Simulation summary

At the r2SCAN level, B3 O15 P3 Pb1 Sr2 (C2, monoclinic) (+1% axial strain in the [100] direction) shows a lattice constant a of 12.04 Å, a lattice constant b of 6.860 Å, a lattice constant c of 6.840 Å, a density of 4.398 g/cm³, a mean distance to the nearest neighbour of 1.615 Å and a shortest distance from B to its first shell of neighbours of 1.434 Å.

At the r2SCAN level, BaCaRu2O6 (Pmn21) (at 2.5 GPa) shows a lattice constant a of 7.815 Å, a lattice constant b of 5.559 Å, a lattice constant c of 5.532 Å, a density of 6.570 g/cm³, a mean distance to the nearest neighbour of 2.079 Å and a shortest distance from Ba to its first shell of neighbours of 2.539 Å.